{"compound": "CoHf₂N₂", "space_group": "I4/mmm", "method": "HSE06", "computed Eg [eV]": 0.00}
{"compound": "Ca₃BCNBr₂", "space_group": "Pnma", "method": "r2SCAN shifted to the HSE06 gap", "long-wavelength limit of the optical refractive index n∞": 2.07, "high-frequency relative permittivity": 4.27, "refractive index at 589 nm": 2.16, "optical anisotropy Δn in the long-wavelength limit": 0.182, "birefringence at a wavelength of 589 nm": 0.240, "Abbe's number": 15}
{"compound": "V₃FeRu₂", "space_group": "P4/mmm", "method": "r2SCAN", "intraband plasma frequency [eV]": 4.10, "vF,rms [×10⁵ m/s]": 2.87, "bulk resistivity × electron mean free path [×10⁻¹⁶ Ω m²]": 9.50, "lowest Drude plasma frequency [eV]": 3.44, "ħω_p (max) [eV]": 4.40, "ρλ along the most favorable axis [×10⁻¹⁶ Ω m²]": 8.09}
{"compound": "Nb₄SiBi₂", "space_group": "I4/mcm", "method": "r2SCAN", "σ_abs/V for a small spherical nanoparticle in water at λ = 400–700 nm [μm²/μm³]": 11, "σ_abs/V for a small spherical nanoparticle in water at λ = 700–1350 nm [μm²/μm³]": 4.3}
{"compound": "Fe₂Pt₈Au", "space_group": "C2/m", "method": "r2SCAN", "Fe magnetic moment [μ_B]": 3.49, "Au magnetic moment [μ_B]": 0.06}
{"compound": "BaTiOF₄", "space_group": "Pbcm", "method": "r2SCAN", "elastic constant C44 [GPa]": 34.3, "elastic constant C55 [GPa]": 23.1, "elastic constant C66 [GPa]": 26.8}
{"compound": "Ba₃MgGe₂", "space_group": "Ibam", "method": "r2SCAN", "average partial charge on barium by Bader partitioning [e]": 1.09, "average partial charge on magnesium by Bader partitioning [e]": 1.40, "average partial charge on germanium by Bader partitioning [e]": -2.34}
{"compound": "ScHf₂Pd₄Ge₄", "space_group": "Immm", "method": "r2SCAN", "Pd–Ge nearest-neighbor distance [Å]": 2.45, "Sc–Ge nearest-neighbor distance [Å]": 2.87, "Hf–Ge nearest-neighbor distance [Å]": 2.90}
{"compound": "MnScInBr₆", "space_group": "P312", "method": "r2SCAN+U+rVV10 shifted to the HSE06 gap", "long-wavelength limit of the optical refractive index n∞": 2.02, "high-frequency relative permittivity": 4.10, "refractive index at 589 nm": 2.12, "optical anisotropy Δn in the long-wavelength limit": 0.015, "birefringence at a wavelength of 589 nm": 0.027, "Abbe's number": 12}
{"compound": "CsAg₂PuBr₆", "space_group": "P1̄", "method": "r2SCAN+U", "distance to the convex hull [meV per atom]": 30, "theoretical density [g/cm^3]": 4.71}
{"compound": "YPd₅In₂", "space_group": "I4/mmm", "method": "r2SCAN", "DOS at the Fermi level [per eV per atom]": 0.28}
{"compound": "K₃SbO₃", "space_group": "P2₁3", "method": "r2SCAN", "Sb–O nearest-neighbor distance [Å]": 1.94, "K–O nearest-neighbor distance [Å]": 2.62}
{"compound": "Tl₃GdP₂S₈", "space_group": "P2₁", "method": "r2SCAN+rVV10", "magnetization [T]": 0.23}
{"compound": "Ti₄Nb₃Al", "space_group": "P4/mmm", "method": "r2SCAN", "bulk modulus B0 [GPa]": 120}
{"compound": "AgGa₁₁Sn", "space_group": "C2/m", "method": "r2SCAN", "ε2^inter(3 eV)": 6.9, "ε2^inter(5 eV)": 1.9}
{"compound": "SrAu₆Ge₃", "space_group": "R3", "method": "r2SCAN", "PDOS(EF) of strontium 4d orbitals per eV per atom of Sr": 0.49, "PDOS(EF) of gold 5d orbitals per eV per atom of Au": 0.11, "PDOS(EF) of germanium 4s orbitals per eV per atom of Ge": 0.062, "PDOS(EF) of germanium 4p orbitals per eV per atom of Ge": 0.60}
{"compound": "CsCu₂Cl₃", "space_group": "Cmcm", "method": "r2SCAN+rVV10", "formation energy from the elements [eV atom⁻¹]": -1.21}
{"compound": "Rh₂AuSn₄", "space_group": "R3̄m", "method": "r2SCAN", "average partial charge on rhodium by Bader partitioning [e]": -0.86, "average partial charge on gold by Bader partitioning [e]": -0.70, "average partial charge on tin by Bader partitioning [e]": 0.61}
{"compound": "BaCe₂ZnS₅", "space_group": "I4/mcm", "method": "r2SCAN", "average partial charge on barium by Bader partitioning [e]": 1.54, "average partial charge on cerium by Bader partitioning [e]": 1.87, "average partial charge on zinc by Bader partitioning [e]": 0.94, "average partial charge on sulfur by Bader partitioning [e]": -1.24}
{"compound": "CaCl₂·6H₂O", "space_group": "P321", "method": "HSE06", "computed lowest direct bandgap [eV]": 6.45, "bandgap calculated with spin–orbit coupling (SOC) [eV]": 6.45}
{"compound": "Ag₇Au₃In₂", "space_group": "Cmmm", "method": "r2SCAN", "average interband ε₂ between 800 and 2500 nm": 39}
{"compound": "Au₂PdSn", "space_group": "I4̄m2", "method": "r2SCAN", "ε1 at 633 nm": -8.6, "optical dielectric constant (imaginary part, 633 nm)": 18}
{"compound": "Nb₄FeSi", "space_group": "P4/mcc", "method": "r2SCAN", "average volume of niobium atoms by Bader partitioning [Å3]": 16.3, "average volume of iron atoms by Bader partitioning [Å3]": 14.8, "average volume of silicon atoms by Bader partitioning [Å3]": 16.9}
{"compound": "La₃RhIn", "space_group": "C2/m", "method": "r2SCAN", "formation energy from the elements [eV atom⁻¹]": -0.57}